Simulation summary

compound  system  functional  height h of S above the top atoms of the bare surface [Å]  S displacement from the ideal lattice site [Å]  minimum S–Si interatomic distance [Å]  minimum S–Zr interatomic distance [Å]  QTAIM charge of S [e]  max. host atom displacement [Å]
substitutional S on one Si site 5.3 Å below the Si-terminated ZrSi$_2$(021) surface  axes c < a < b  rev-vdW-DF2  -5.24  0.05  2.71  2.75  -1.00  0.16